{"formula": "Sc2InTe", "sg": "R-3m", "xc": "HSEsol", "elastic Debye temperature [K]": 271.1}
{"formula": "Li7Sn", "sg": "P-1", "xc": "DFT-PBEsol", "elastic Debye temperature [K]": 287.8}
{"formula": "NiZnAs", "sg": "P4/nmm", "xc": "PET-OMat-S (machine-learned potential)", "elastic Debye temperature [K]": 319.1}
{"formula": "K4Na2PBi", "sg": "P-6m2", "xc": "DFT-r2SCAN", "elastic Debye temperature [K]": 199.3}